{"compound": "Zr3TiSe8", "space_group": "Cmmm", "method": "SOGGA", "formation energy per atom [eV per atom]": -1.09}
{"compound": "Ti3PbO", "space_group": "Pm-3m", "method": "SevenNet-0 (machine-learned potential)", "formation energy per atom [eV per atom]": -1.14}
{"compound": "PtPdSb4", "space_group": "P4/mmm", "method": "DFT (PBEsol)", "formation energy per atom [eV per atom]": -0.29}
{"compound": "SrHgAs", "space_group": "P-6m2", "method": "DFT-LDA", "formation energy per atom [eV per atom]": -0.66}
{"compound": "Y2Cu2Se", "space_group": "P-6m2", "method": "OFR2", "formation energy per atom [eV per atom]": -0.90}
{"compound": "Ag12Bi3Sn", "space_group": "P4/mmm", "method": "HSE06 hybrid DFT", "formation energy per atom [eV per atom]": 0.03}
{"compound": "TiTa2NbS8", "space_group": "P2/m", "method": "r²SCAN+D3(BJ)", "formation energy per atom [eV per atom]": -1.35}
{"compound": "Sn4Pb2S3Te3", "space_group": "P2/m", "method": "DFT (PBEsol)", "formation energy per atom [eV per atom]": -0.31}
{"compound": "NbCr8", "space_group": "I4/mmm", "method": "DFT (PBEsol)", "formation energy per atom [eV per atom]": 0.06}
{"compound": "LiF2H", "space_group": "R-3m", "method": "DFT-LDA", "formation energy per atom [eV per atom]": -2.54, "experiment": "formation enthalpy = -938.05 kJ/mol"}
{"compound": "TiFe5B2", "space_group": "Immm", "method": "r2SCAN meta-GGA", "remark": "doubtful", "formation energy per atom [eV per atom]": -0.21}
{"compound": "YScGa2O6", "space_group": "P-3", "method": "DFT (PBEsol)", "formation energy per atom [eV per atom]": -2.84}
{"compound": "C15 ZrZn2", "method": "MACE-MPA-0 (machine-learned potential)", "formation energy per atom [eV per atom]": -0.30, "experiment": "formation enthalpy = -148 kJ/mol (298 K)"}
{"compound": "Hf3TiFe4", "space_group": "P4/mmm", "method": "r2SCAN meta-GGA", "formation energy per atom [eV per atom]": -0.13}
{"compound": "As2Se3 (arsenic(III) selenide)", "space_group": "P-3m1", "method": "vdW-DF3-opt2", "formation energy per atom [eV per atom]": -0.12, "experiment": "As2Se3 (phase not stated): formation enthalpy = -0.21249 eV/atom (single crystal, 298.15 K)"}
{"compound": "Ag5PS4Cl2", "space_group": "Amm2", "method": "MACE-MPA-0 (machine-learned potential)", "formation energy per atom [eV per atom]": -0.31}